DFT results

crystal, space group, case, theory, remark, result
short-circuited TiN(111)/Al0.67Sc0.33N(0001)/TiN(111) capacitor with a wurtzite film and Ti-terminated electrodes, -, "8 cation planes thick, ordered alloy with zigzag chains of the rarer cation, rock-salt TiN strained to fit the film, abrupt single-domain model, with Al in place of all the outermost cations at its top interface, at the bottom electrode", PBEsol with a finer k-mesh on r2SCAN+rVV10 geometries, the same calculation in r2SCAN+rVV10 missed its lab check; the electrode is strained by up to 5.6%; includes any change in the interface's bonding, n-type Schottky barrier for P away from the electrode relative to P toward it -1.14 eV
stibnite antimony trisulfide, Pnma, "Au_i center, optimal growth conditions for doping, Au at 0 eV on a chemical-potential scale where the pure element is 0", r2SCAN+rVV10 with HSE06 band edges, a lower state may be missing; not checked against measurements, defect formation energy of the +3 charge state for EF at the valence band edge -0.51 eV; defect formation energy of the +2 charge state for EF at the valence band edge -0.23 eV; defect formation energy of the +1 charge state for EF at the valence band edge -0.07 eV; defect formation energy of the 0 charge state for EF at the valence band edge 1.34 eV; defect formation energy of the -1 charge state for EF at the valence band edge 2.36 eV; formation energy with the Fermi level at midgap 0.84 eV